Q: What does r2SCAN give for Ce2Cu2In in P4/mbm?
A: The formation enthalpy is -0.25 eV per atom.

Q: What does r2SCAN give for Pd10ZnCuBi2 in I4/mmm?
A: The electronic DOS in a window of about ±0.4 eV centered on the Fermi energy is 0.628 states/eV per atom and the energy of mixing ΔE_mix (reference states: Pd5ZnBi and Pd5CuBi, both in space group P4/mmm) is 3.220 meV/atom.

Task: estimate the HSE06 result for the MgZn2S2Se(010) surface in Imm2 (film thickness 11.8 Å).
Answer: calculated direct band gap 3.257 eV

Task: estimate the HSE06 result for a neutral Te vacancy (site 3 of 3) in Mo2STe3 in P3m1 (24-atom cell, from the pure elements) (remark: doubtful: it includes the strain energy of another functional's geometry).
Answer: formation energy E_f 2.53 eV

Q: What does MS2 give for ordered Ga0.25Al0.75As0.5P0.5 in Pm?
A: The volume per atom is 21.6 Å³/atom.

Task: estimate the r2SCAN result for AgAlSe2 in R-3m.
Answer: a-axis lattice constant 3.734 angstrom and lattice parameter c 22.98 angstrom

Task: estimate the HSE06 result for a neutral missing P atom (site 2 of 4) in ordered In0.5Al0.5P0.5Sb0.5 in Cm (32-atom simulation cell) (remark: doubtful: a hybrid seldom loses a moment, so this one has probably kept a false state from its start).
Answer: calculated ε(lowest unoccupied) − ε(highest occupied) 0.000 eV, net μ_spin per cell 0.000 Bohr magnetons and maximum local spin moment 0.000 Bohr magnetons

Q: What does vdW-DF3-opt1 give for NiCu6Ru2 in Immm (remark: doubtful: it includes the strain energy of another functional's geometry)?
A: The energy of mixing ΔE_mix (reference states: NiCu8 and NiRu8, both in space group I4/mmm) is 207.5 meV/atom.

Task: estimate the rev-vdW-DF2 result for a neutral missing C atom in Ca2NiC2 in P-3m1 (30-atom simulation cell).
Answer: electronic DOS in a window of about ±0.4 eV centered on the Fermi energy 0.537 states/eV per atom

Q: What does r2SCAN give for Ga2V2O7 in C2/m?
A: The conduction-band effective mass is 0.86 m0.

Q: What does PBEsol give for the (100) surface of FeCo4Ge in C2/m (14.9 Å film)?
A: The electronic DOS in a window of about ±0.2 eV centered on the Fermi energy is 1.142 states/eV per atom, the spin polarisation in the vicinity of the Fermi level is -56.50 % and the maximum local spin moment is 2.426 Bohr magnetons.

Q: What does LDA give for Pb at the Mg position in MgYAu2 in P6_3/mmc (1 out of 8) (remark: doubtful: it includes the strain energy of another functional's geometry)?
A: The energy of substitution is 0.88 eV.